Simulation summary

Ti2Cd (I4/mmm) by GGA-PBE → DOS within ~0.2 eV of E_F 0.668 states/eV per atom, mean magnitude of the group velocity on the Fermi surface 2.676 10⁵ m/s, direction-averaged ω_p 3.104 eV, in-plane Drude plasma frequency 3.209 eV, intraband plasma frequency ω_p (E ∥ c) 2.883 eV, ρ_0λ averaged over transport directions 18.71 10⁻¹⁶ Ω m²
ZrTiGe2Si2 (F222) by GGA-PBE → DOS within ~0.2 eV of E_F 0.367 states/eV per atom
Li2GeMoS6 (R-3) by LAK → DOS within ~0.2 eV of E_F 0.118 states/eV per atom
Ti2NbVN4 (R3m), under biaxial strain of -1.5% in the (10-10) plane by GGA-PBEsol → DOS within ~0.2 eV of E_F 0.490 states/eV per atom, E_strained − E_unstrained 8.024 meV/atom, average in-plane normal stress (+ tensile, − compressive) -9.079 GPa
CdCrTe2 (R3m) by GGA-PBEsol → DOS within ~0.2 eV of E_F 0.497 states/eV per atom, mean magnitude of the group velocity on the Fermi surface 3.578 10⁵ m/s, spin polarisation in the vicinity of the Fermi level 100 %, highest spin moment of any atom 3.627 μ_B
ordered W0.8Mo0.2 (Fmmm), under biaxial strain of -1% in the (100) plane by GGA-PBE → DOS within ~0.2 eV of E_F 0.498 states/eV per atom, E_strained − E_unstrained 5.369 meV/atom, average in-plane normal stress (+ tensile, − compressive) -5.226 GPa
CoNi3Si4 (R3), under biaxial strain of -1.5% in the (0001) plane by r²SCAN → DOS within ~0.2 eV of E_F 0.233 states/eV per atom, E_strained − E_unstrained 5.610 meV/atom, average in-plane normal stress (+ tensile, − compressive) -5.651 GPa
RuCoNi (P3m1), +3% biaxial strain in the (0001) plane by WC → DOS within ~0.2 eV of E_F 1.494 states/eV per atom, mean magnitude of the group velocity on the Fermi surface 2.888 10⁵ m/s, spin polarisation in the vicinity of the Fermi level -18.52 %, highest spin moment of any atom 1.437 μ_B
ScNbC2 (R-3m) by GGA-PBE → DOS within ~0.2 eV of E_F 0.158 states/eV per atom, mean magnitude of the group velocity on the Fermi surface 5.421 10⁵ m/s
HfV4N5 (I4/m) by r²SCAN → DOS within ~0.2 eV of E_F 0.494 states/eV per atom
MgSnN2 (R-3m) by AM05 → DOS within ~0.2 eV of E_F 0.270 states/eV per atom, mean magnitude of the group velocity on the Fermi surface 2.691 10⁵ m/s
CoNi2Al6 (P-3m1) by LDA → DOS within ~0.2 eV of E_F 0.556 states/eV per atom
PdNiSi2 (Pmc2_1) by r²SCAN → DOS within ~0.2 eV of E_F 0.262 states/eV per atom
AlP (P-6m2) by LDA → DOS within ~0.2 eV of E_F 0.317 states/eV per atom, mean magnitude of the group velocity on the Fermi surface 11.39 10⁵ m/s, energy relative to wurtzite 420.1 meV/atom
ZrPtSi2 (Pmn21), +2.4% biaxial strain in the (001) plane, other dimensions held by GGA-PBEsol → DOS within ~0.2 eV of E_F 0.301 states/eV per atom, E_strained − E_unstrained 21.23 meV/atom, average in-plane normal stress (+ tensile, − compressive) 8.598 GPa
hcp Ag (P63/mmc), +0.75% biaxial strain in the (11-20) plane by SCC-DFTB (tight binding) → DOS within ~0.2 eV of E_F 0.354 states/eV per atom, mean magnitude of the group velocity on the Fermi surface 11.18 10⁵ m/s, E_strained − E_unstrained 0.796 meV/atom, average in-plane normal stress (+ tensile, − compressive) 0.647 GPa
Mn3Co3Sn2 (Amm2) by GGA-PBE → DOS within ~0.2 eV of E_F 1.055 states/eV per atom, spin polarisation in the vicinity of the Fermi level -37.11 %, highest spin moment of any atom 2.485 μ_B
L12 YAl3 by GGA-PBE → DOS within ~0.2 eV of E_F 0.337 states/eV per atom, mean magnitude of the group velocity on the Fermi surface 7.340 10⁵ m/s, G_VRH 59.82 GPa, polycrystalline Young's modulus (Hill) 141.9 GPa, elastic stiffness c11 152.9 GPa, elastic stiffness c12 36.64 GPa
FeCrSiGe (P2_1), under biaxial strain of -0.5% in the (100) plane by LDA → DOS within ~0.2 eV of E_F 0.836 states/eV per atom, spin polarisation in the vicinity of the Fermi level -22.82 %, highest spin moment of any atom 0.834 μ_B
Nb2S5 (I4/mmm), at 6 GPa by GGA-PBEsol → DOS within ~0.2 eV of E_F 0.382 states/eV per atom
ZrSi3C2Ge2 (P3m1) by LDA → DOS within ~0.2 eV of E_F 0.329 states/eV per atom
ordered Ta0.5Nb0.5P (Pmm2) by LAK → DOS within ~0.2 eV of E_F 0.155 states/eV per atom
CsCl-type CuZr, under biaxial strain of -2% in the (111) plane by r²SCAN (remark: doubtful: the average over energy may be far from the value at the Fermi level itself, and can even change the other way) → DOS within ~0.2 eV of E_F 1.343 states/eV per atom
EuSnN2 (P3m1), -0.8% biaxial strain in the (0001) plane by GGA-PBEsol (remark: doubtful: the average over energy may be far from the value at the Fermi level itself, and can even change the other way) → DOS within ~0.2 eV of E_F 1.023 states/eV per atom